α-Ga<sub>2</sub>O<sub>3</sub> (R-3c) containing 2.6×10²¹ cm⁻³ substitutional Cl on O sites (4.17% site fraction), periodic array of neutral dopants, at the undoped r2SCAN lattice
functional: DFT (r2SCAN)
remark: the same calculation in HSE06 missed its lab check
relative change in optical effective mass due to spin-orbit coupling for the undoped host with rigid bands at the same electron density: 0.0 %

AlSb:Mg (F-43m, N_Mg = 2.7×10²⁰ cm⁻³, 1.56% of Al sites), periodic array of neutral dopants, at the undoped r2SCAN+rVV10 lattice
functional: DFT (r2SCAN)
remark: the same calculation in HSE06 missed its lab check
SOC-induced change in optical effective mass (undoped host, rigid bands, same hole concentration): 19 %

Br-doped SnO<sub>2</sub> (P42/mnm, 1.04% of O sites substituted, 5.7×10²⁰ cm⁻³), periodic array of neutral dopants, at the undoped r2SCAN lattice, site symmetry mm2
functional: DFT (r2SCAN)
remark: the same calculation in HSE06 missed its lab check; another form is close in energy, and other methods may prefer it
relative change in optical effective mass due to spin-orbit coupling for the undoped host with rigid bands at the same electron density: 0.0 %

ZnSe:Br (F-43m, N_Br = 3.4×10²⁰ cm⁻³, 1.56% of Se sites), periodic array of neutral dopants, at the undoped r2SCAN lattice
functional: DFT (r2SCAN)
remark: the same calculation in HSE06 missed its lab check
relative change in optical effective mass due to spin-orbit coupling for the undoped host with rigid bands at the same electron density: 0.0 %

AlN (P63mc) with O on 6.25% of the N sites (3.0×10²¹ cm⁻³), periodic array of neutral dopants, at the undoped r2SCAN lattice
functional: DFT (r2SCAN)
remark: the same calculation in HSE06 missed its lab check
relative change in optical effective mass due to spin-orbit coupling for the undoped host with rigid bands at the same electron density: 0.0 %

AlSb:Si (F-43m, N_Si = 5.4×10²⁰ cm⁻³, 3.12% of Sb sites), periodic array of neutral dopants, at the undoped r2SCAN+rVV10 lattice
functional: DFT (r2SCAN)
remark: the same calculation in HSE06 missed its lab check
SOC-induced change in optical effective mass (undoped host, rigid bands, same hole concentration): 23 %

Cd-doped GaAlAs<sub>2</sub> (P-4m2, 1.4×10²¹ cm⁻³, 12.5% of Al sites substituted), ordered alloy, periodic array of neutral dopants, at the undoped r2SCAN lattice
functional: DFT (r2SCAN)
remark: the same calculation in HSE06 missed its lab check
SOC-induced change in optical effective mass (undoped host, rigid bands, same hole concentration): 19 %

AlP (F-43m) with C on 1.56% of the P sites (3.8×10²⁰ cm⁻³), periodic array of neutral dopants, at the undoped r2SCAN lattice
functional: DFT (r2SCAN)
remark: the same calculation in HSE06 missed its lab check
SOC-induced change in optical effective mass (undoped host, rigid bands, same hole concentration): 8 %

Al-doped wurtzite CdS (P6₃mc) with Al on 2.78% of the Cd sites (5.5×10²⁰ cm⁻³), periodic array of neutral dopants, at the undoped r2SCAN+rVV10 lattice
functional: DFT (r2SCAN)
remark: the same calculation in HSE06 missed its lab check
relative change in optical effective mass due to spin-orbit coupling for the undoped host with rigid bands at the same electron density: 0.0 %

BP (F-43m) with Sn on 1.56% of the B sites (6.7×10²⁰ cm⁻³), periodic array of neutral dopants, at the undoped r2SCAN lattice
functional: DFT (r2SCAN)
remark: the same calculation in HSE06 missed its lab check
relative change in optical effective mass due to spin-orbit coupling for the undoped host with rigid bands at the same electron density: 0.0 %

N-doped 2H-WS<sub>2</sub> (P63/mmc) with 1% of S sites substituted (3.7×10²⁰ cm⁻³), bulk layered crystal, periodic array of neutral dopants, at the undoped r2SCAN+rVV10 lattice
functional: r2SCAN on r2SCAN+rVV10 geometries
remark: the same calculation in HSE06 missed its lab check
SOC-induced change in optical effective mass (undoped host, rigid bands, same hole concentration): 0.0 %

anatase TiO<sub>2</sub> (I41/amd) doped with H on 1.56% of the O sites (9.1×10²⁰ cm⁻³), periodic array of neutral dopants, at the undoped r2SCAN lattice
functional: DFT (r2SCAN)
remark: the same calculation in HSE06 missed its lab check
relative change in optical effective mass due to spin-orbit coupling for the undoped host with rigid bands at the same electron density: 0.0 %

cubic ZnS (F-43m) containing 1.6×10²¹ cm⁻³ substitutional Cl on S sites (6.25% site fraction), periodic array of neutral dopants, at the undoped r2SCAN lattice
functional: DFT (r2SCAN)
remark: the same calculation in HSE06 missed its lab check
relative change in optical effective mass due to spin-orbit coupling for the undoped host with rigid bands at the same electron density: 0.0 %

aluminum-doped Zn<sub>2</sub>SnO<sub>4</sub> (P<sub>4122</sub>) (Al on 3.12% of Zn sites, 7.7 × 10²⁰ Al atoms per cm³), periodic array of neutral dopants, site beside 6 O, at the undoped r2SCAN lattice
functional: DFT (r2SCAN)
remark: the same calculation in HSE06 missed its lab check
relative change in optical effective mass due to spin-orbit coupling for the undoped host with rigid bands at the same electron density: 0.0 %

Cd-substituted BAs (F-43m, B-site dopant fraction 3.12%, dopant concentration 1.1×10²¹ cm⁻³), periodic array of neutral dopants, at the undoped r2SCAN lattice
functional: DFT (r2SCAN)
remark: the same calculation in HSE06 missed its lab check
SOC-induced change in optical effective mass (undoped host, rigid bands, same hole concentration): 10 %